Formula & Symmetry & Case & Theory & Phonon frequency at which cumulative κ_lat reaches 50% of the total [cm^-1] & Phonon frequency at which cumulative κ_lat reaches 90% of the total [cm^-1] \\
\hline
tetragonal Sr2MnSbO6 & I4/m & at 600 K & r2SCAN+U & 75 & 368 \\
Ca2RhTiO6 & P21/c & at 600 K & r2SCAN meta-GGA & 83 & 203 \\
monoclinic Zn2Al2S5 & P2_1 & at 600 K & r2SCAN meta-GGA & 40 & 72 \\
2H-AgFeO2 & - & at 600 K & r2SCAN+U & 94 & 257 \\
K2ReH9 & P-62m & at 300 K & r2SCAN meta-GGA & 31 & 66 \\
tetragonal Ca5Sb3F & I4/mcm & at 600 K & r2SCAN+rVV10 & 42 & 157 \\
orthorhombic Mg2RhIrO8 & Cmmm & at 600 K & r2SCAN meta-GGA & 92 & 221 \\
rhombohedral BiAlO3 & R3c & at 300 K & r2SCAN meta-GGA & 54 & 301 \\
MnAsO4 & P21/c & at 300 K & r2SCAN+U & 61 & 278 \\
rhombohedral Sc3SnS6 & R-3 & at 300 K & r2SCAN meta-GGA & 41 & 137 \\
MnPO4 & C2/c & at 300 K & r2SCAN+U & 84 & 255 \\
triclinic VCl3 & P-1 & at 600 K & r2SCAN+U+rVV10 & 52 & 141 \\
weberite-type Ag2NiCrF7 & Imma & at 300 K & r2SCAN+U & 78 & 433 \\
orthorhombic MnSeO4 & Cmcm & at 600 K & r2SCAN+U & 65 & 190 \\
orthorhombic Ge2ON2 & Imm2 & at 600 K & r2SCAN meta-GGA & 93 & 213 \\
tetragonal ordered Ba0.5Sr0.5S & P4/nmm & at 600 K & r2SCAN+rVV10 & 46 & 108 \\
rhombohedral Na4RuH6 & R-3c & at 300 K & r2SCAN meta-GGA & 53 & 145 \\
trigonal FePdSbO6 & P-31c & at 600 K & r2SCAN+U & 88 & 252 \\
monoclinic Rb2Tl2PdO6 & C2/m & at 600 K & r2SCAN meta-GGA & 43 & 148 \\
orthorhombic In2Ga3P3S3 & Pmm2 & at 300 K & r2SCAN meta-GGA & 60 & 132 \\
orthorhombic Mg2GaO2(BO3) & Pbam & at 600 K & r2SCAN meta-GGA & 108 & 309 \\
monoclinic CrSnO4 & C2/m & at 300 K & r2SCAN+U & 108 & 263 \\
monoclinic Ca2(BO3)Cl & P2_1/c & at 600 K & r2SCAN meta-GGA & 67 & 187 \\
triclinic Sr2Co(SeO3)3 & P-1 & at 300 K & r2SCAN+U & 38 & 114 \\